DFT results

[r2SCAN meta-GGA] orthorhombic Na2AuBi (Cmcm, No. 63), (530)-oriented surface (remark: may be polar): surface energy = 0.44 J/m²